## ZrTi3Ge2 [I4mm]
PET-MAD-S 1.6 (machine-learned potential) results
G_H: 54.70 GPa
polycrystalline Young's modulus (Hill): 140.1 GPa
elastic stiffness coefficient c11: 145.3 GPa
elastic stiffness coefficient c12: 100.3 GPa
elastic stiffness coefficient c13: 63.11 GPa
elastic stiffness coefficient c33: 218.2 GPa

## B1 neptunium monosulfide
SevenNet-l3i5 (machine-learned potential) results
G_H: 34.15 GPa
polycrystalline Young's modulus (Hill): 90.80 GPa
elastic stiffness coefficient c11: 179.8 GPa
elastic stiffness coefficient c12: 43.17 GPa
elastic stiffness coefficient c44: 20.63 GPa
Poisson's ratio from the Hill-averaged bulk and shear moduli: 0.329

## VCuAl [P4/nmm]
PET-OMAD-S (machine-learned potential) results
G_H: 54.87 GPa
polycrystalline Young's modulus (Hill): 145.2 GPa
elastic stiffness coefficient c11: 170.2 GPa
elastic stiffness coefficient c12: 140.5 GPa
elastic stiffness coefficient c13: 97.47 GPa
elastic stiffness coefficient c33: 221.4 GPa

## CaMgF4 [I4_1md]
r2SCAN meta-GGA results
G_H: 24.76 GPa
polycrystalline Young's modulus (Hill): 67.55 GPa
formation energy referenced to the P42/mnm phases of MgF2 and CaF2: 36.49 meV/atom
Poisson's ratio from the Hill-averaged bulk and shear moduli: 0.364
polycrystalline longitudinal sound velocity: 6.286 km/s
speed of sound (shear waves, polycrystal): 2.907 km/s

## Mg2SnSiN4 [I-42m]
PET-OMAD-S+D3(BJ) (machine-learned potential) results
G_H: 79.25 GPa
polycrystalline Young's modulus (Hill): 203.7 GPa
elastic stiffness coefficient c11: 214.2 GPa
elastic stiffness coefficient c12: 148.1 GPa
elastic stiffness coefficient c13: 116.4 GPa
elastic stiffness coefficient c33: 234.6 GPa

## YAsS [Pnma]
PET-MAD-S 1.6 (machine-learned potential) results
G_H: 55.43 GPa
polycrystalline Young's modulus (Hill): 136.7 GPa
Poisson's ratio from the Hill-averaged bulk and shear moduli: 0.233
polycrystalline longitudinal sound velocity: 5.532 km/s
speed of sound (shear waves, polycrystal): 3.266 km/s
Θ_D (elastic): 391.3 K

## Sr4SiGe3F4 [Pm]
PET-MAD-S 1.6+D3(BJ) (machine-learned potential) results
G_H: 36.87 GPa
polycrystalline Young's modulus (Hill): 92.49 GPa
highest phonon frequency at q = 0 for the cell used in the calculation: 334.4 1/cm
formation energy referenced to the R-3m phases of SrGeF and SrSiF: 1.384 meV/atom
Poisson's ratio from the Hill-averaged bulk and shear moduli: 0.255
polycrystalline longitudinal sound velocity: 4.943 km/s

## Mg3Y2Cu [P6_3/mmc]
SevenNet-0 (machine-learned potential) results
G_H: 14.12 GPa
polycrystalline Young's modulus (Hill): 38.44 GPa
elastic stiffness coefficient c11: 62.99 GPa
elastic stiffness coefficient c12: 39.36 GPa
elastic stiffness coefficient c13: 35.84 GPa
elastic stiffness coefficient c33: 67.11 GPa

## Sr4AgAu3Bi4 [P-43m]
AM05 results
G_H: 22.69 GPa
polycrystalline Young's modulus (Hill): 59.15 GPa
highest phonon frequency at q = 0 for the cell used in the calculation: 141.3 1/cm
formation energy referenced to the F-43m phases of SrAuBi and SrAgBi: 1.609 meV/atom
Poisson's ratio from the Hill-averaged bulk and shear moduli: 0.303
polycrystalline longitudinal sound velocity: 3.034 km/s

## Nb6NiCu [I4/mmm]
SevenNet-l3i5 (machine-learned potential) results
remark: doubtful: it relaxed to a cell whose proportions differ from the given one's by over 8%
G_H: 40.45 GPa
polycrystalline Young's modulus (Hill): 112.9 GPa
elastic stiffness coefficient c11: 245.1 GPa
elastic stiffness coefficient c12: 143.1 GPa
elastic stiffness coefficient c13: 157.2 GPa
elastic stiffness coefficient c33: 213.0 GPa

## HfZr2N [Cmc2_1]
MACE-MPA-0 (machine-learned potential) results
G_H: 56.53 GPa
polycrystalline Young's modulus (Hill): 149.2 GPa
Poisson's ratio from the Hill-averaged bulk and shear moduli: 0.319
polycrystalline longitudinal sound velocity: 4.955 km/s
speed of sound (shear waves, polycrystal): 2.553 km/s
Θ_D (elastic): 325.1 K

## NbPtAg3Pd [Pm]
PET-MAD-S 1.6 (machine-learned potential) results
G_H: 38.36 GPa
polycrystalline Young's modulus (Hill): 104.9 GPa
formation energy referenced to the Cmmm phases of NbPtPd4 and NbPtAg4: -6.574 meV/atom
Poisson's ratio from the Hill-averaged bulk and shear moduli: 0.367
polycrystalline longitudinal sound velocity: 3.903 km/s
speed of sound (shear waves, polycrystal): 1.791 km/s

## Al4Ga4SeSTe10 [P1]
PET-OMAD-S (machine-learned potential) results
G_H: 17.80 GPa
polycrystalline Young's modulus (Hill): 43.66 GPa
highest phonon frequency at q = 0 for the cell used in the calculation: 378.7 1/cm
formation energy referenced to the Cm phases of Al2Ga2STe5 and Al2Ga2SeTe5: -0.325 meV/atom
Poisson's ratio from the Hill-averaged bulk and shear moduli: 0.226
polycrystalline longitudinal sound velocity: 3.170 km/s

## Pt4Cu3Al3 [P3m1]
PET-OMat-S (machine-learned potential) results
G_H: 28.85 GPa
polycrystalline Young's modulus (Hill): 81.28 GPa
elastic stiffness coefficient c11: 193.1 GPa
elastic stiffness coefficient c12: 133.9 GPa
elastic stiffness coefficient c13: 109.0 GPa
elastic stiffness coefficient c33: 247.5 GPa

## Ti3WRu2 [P4/mmm]
PET-OMAD-S (machine-learned potential) results
G_H: 76.99 GPa
polycrystalline Young's modulus (Hill): 204.5 GPa
elastic stiffness coefficient c11: 328.7 GPa
elastic stiffness coefficient c12: 141.6 GPa
elastic stiffness coefficient c13: 128.0 GPa
elastic stiffness coefficient c33: 333.9 GPa

## Ga3NPSb [P3m1]
PET-MAD-S 1.6 (machine-learned potential) results
G_H: 28.68 GPa
polycrystalline Young's modulus (Hill): 76.40 GPa
elastic stiffness coefficient c11: 101.8 GPa
elastic stiffness coefficient c12: 63.12 GPa
elastic stiffness coefficient c13: 49.39 GPa
elastic stiffness coefficient c33: 162.2 GPa

## Sc2Zr2Fe2SiGe3 [Cm]
MACE-MPA-0 (machine-learned potential) results
G_H: 67.30 GPa
polycrystalline Young's modulus (Hill): 170.2 GPa
highest phonon frequency at q = 0 for the cell used in the calculation: 404.2 1/cm
formation energy referenced to the C2/m phases of ScZrFeGe2 and ScZrFeSi2: -12.34 meV/atom
Poisson's ratio from the Hill-averaged bulk and shear moduli: 0.265
polycrystalline longitudinal sound velocity: 5.811 km/s

## SrBeSbH [P3m1]
PET-OMat-S (machine-learned potential) results
G_H: 36.76 GPa
polycrystalline Young's modulus (Hill): 88.46 GPa
elastic stiffness coefficient c11: 113.1 GPa
elastic stiffness coefficient c12: 28.22 GPa
elastic stiffness coefficient c13: 23.02 GPa
elastic stiffness coefficient c33: 79.45 GPa

## Ti3SnO [Cmcm]
PET-OMat-S (machine-learned potential) results
G_H: 46.98 GPa
polycrystalline Young's modulus (Hill): 125.3 GPa
Poisson's ratio from the Hill-averaged bulk and shear moduli: 0.334
polycrystalline longitudinal sound velocity: 5.538 km/s
speed of sound (shear waves, polycrystal): 2.768 km/s
Θ_D (elastic): 374.2 K

## LaRh2B2N [I4/mmm]
PET-OMat-S (machine-learned potential) results
G_H: 81.81 GPa
polycrystalline Young's modulus (Hill): 215.1 GPa
elastic stiffness coefficient c11: 275.9 GPa
elastic stiffness coefficient c12: 151.7 GPa
elastic stiffness coefficient c13: 144.2 GPa
elastic stiffness coefficient c33: 310.1 GPa

## CaSnS2 [P4/mmm]
DFT (PBEsol) results
G_H: 33.05 GPa
polycrystalline Young's modulus (Hill): 84.13 GPa
elastic stiffness coefficient c11: 108.9 GPa
elastic stiffness coefficient c12: 56.54 GPa
elastic stiffness coefficient c13: 19.94 GPa
elastic stiffness coefficient c33: 144.5 GPa

## TaNb2Mo3 [Cmm2]
SevenNet-l3i5 (machine-learned potential) results
G_H: 33.23 GPa
polycrystalline Young's modulus (Hill): 94.97 GPa
Poisson's ratio from the Hill-averaged bulk and shear moduli: 0.429
polycrystalline longitudinal sound velocity: 5.010 km/s
speed of sound (shear waves, polycrystal): 1.768 km/s
Θ_D (elastic): 232.4 K

## HfTi4MoN6 [C2/m]
PET-OMat-S (machine-learned potential) results
G_H: 144.1 GPa
polycrystalline Young's modulus (Hill): 365.7 GPa
Poisson's ratio from the Hill-averaged bulk and shear moduli: 0.269
polycrystalline longitudinal sound velocity: 7.782 km/s
speed of sound (shear waves, polycrystal): 4.375 km/s
Θ_D (elastic): 670.3 K

## CaCuBi [P-62m]
PET-MAD-S 1.6 (machine-learned potential) results
G_H: 26.83 GPa
polycrystalline Young's modulus (Hill): 68.58 GPa
elastic stiffness coefficient c11: 73.67 GPa
elastic stiffness coefficient c12: 31.41 GPa
elastic stiffness coefficient c13: 40.55 GPa
elastic stiffness coefficient c33: 100.0 GPa

## Sr4Ni2Pt6Si7Ge [I-42m]
MACE-MPA-0 (machine-learned potential) results
G_H: 37.56 GPa
polycrystalline Young's modulus (Hill): 100.4 GPa
highest phonon frequency at q = 0 for the cell used in the calculation: 305.7 1/cm
formation energy referenced to the P-4m2 phases of Sr2NiPt3Si4 and Sr2NiPt3Ge4: 0.381 meV/atom
Poisson's ratio from the Hill-averaged bulk and shear moduli: 0.336
polycrystalline longitudinal sound velocity: 4.204 km/s

## Sc3Pd2 [P4/mbm]
PET-MAD-S 1.6 (machine-learned potential) results
G_H: 13.51 GPa
polycrystalline Young's modulus (Hill): 38.43 GPa
elastic stiffness coefficient c11: 90.40 GPa
elastic stiffness coefficient c12: 86.40 GPa
elastic stiffness coefficient c13: 75.94 GPa
elastic stiffness coefficient c33: 88.98 GPa

## In4GaAs4Sb [I-4m2]
DFT (PBEsol) results
G_H: 25.84 GPa
polycrystalline Young's modulus (Hill): 66.88 GPa
elastic stiffness coefficient c11: 92.70 GPa
elastic stiffness coefficient c12: 27.70 GPa
elastic stiffness coefficient c13: 42.57 GPa
elastic stiffness coefficient c33: 76.00 GPa

## Fe3GaAl2 [P4/mmm]
PET-OMat-S (machine-learned potential) results
G_H: 71.25 GPa
polycrystalline Young's modulus (Hill): 187.0 GPa
elastic stiffness coefficient c11: 209.1 GPa
elastic stiffness coefficient c12: 143.6 GPa
elastic stiffness coefficient c13: 145.1 GPa
elastic stiffness coefficient c33: 210.5 GPa

## Cu2CdO4 [I4_1/a]
MACE-MPA-0+D3(BJ) (machine-learned potential) results
G_H: 44.57 GPa
polycrystalline Young's modulus (Hill): 119.8 GPa
elastic stiffness coefficient c11: 180.7 GPa
elastic stiffness coefficient c12: 87.68 GPa
elastic stiffness coefficient c13: 93.72 GPa
elastic stiffness coefficient c33: 260.3 GPa

## Ta4RhCo [P4/mcc]
PET-OMat-S (machine-learned potential) results
G_H: 64.10 GPa
polycrystalline Young's modulus (Hill): 175.1 GPa
elastic stiffness coefficient c11: 310.9 GPa
elastic stiffness coefficient c12: 203.9 GPa
elastic stiffness coefficient c13: 145.3 GPa
elastic stiffness coefficient c33: 345.5 GPa

## Y3CuAl5 [P-62m]
PET-MAD-S 1.6 (machine-learned potential) results
G_H: 50.90 GPa
polycrystalline Young's modulus (Hill): 123.5 GPa
elastic stiffness coefficient c11: 126.7 GPa
elastic stiffness coefficient c12: 41.86 GPa
elastic stiffness coefficient c13: 47.96 GPa
elastic stiffness coefficient c33: 117.3 GPa

## Sr3Sn2GeF18 [R32]
SevenNet-l3i5+D3(BJ) (machine-learned potential) results
G_H: 11.29 GPa
polycrystalline Young's modulus (Hill): 29.92 GPa
highest phonon frequency at q = 0 for the cell used in the calculation: 586.6 1/cm
formation energy referenced to the P312 phases of SrSnF6 and SrGeF6: 1.399 meV/atom
Poisson's ratio from the Hill-averaged bulk and shear moduli: 0.326
polycrystalline longitudinal sound velocity: 3.385 km/s